Simulation summary

GW (G0W0 from PBE) run on antifluorite dilithium sulfide finished: theoretical band gap = 5.1 eV
vdW-DF-C09 run on potassium tetrafluoroargentate(II) (I4/mmm, No. 139), (110) in-plane biaxial strain of +1.5% finished: theoretical band gap = 0.0 eV
PW91 run on copper (Fm-3m, No. 225) finished: theoretical band gap = 0.0 eV [measured: band gap 0 eV (a metal, no gap)]
HSE06 hybrid DFT run on TlO4Cl (F-43m) finished: theoretical band gap = 6.3 eV